Calculations on a (110)-cut slab of magnesium zinc telluride (MgZnTe2) (about 11 Å thick, with Se for the outermost Te) with DFT (LDA) yield a calculated VBM–CBM gap of 1.62 eV.

With DFT-PBEsol, we obtain for intermetallic MnVCo4Sn6 in #71 a calculated VBM–CBM gap of 0.00 eV.

Calculations on Cd4Hg4TeS7 in #1 with hybrid DFT (HSE06) yield a calculated VBM–CBM gap of 1.00 eV.

With hybrid DFT (HSE06), we obtain for intermetallic FePd4Ni7 in #10 a calculated VBM–CBM gap of 0.00 eV.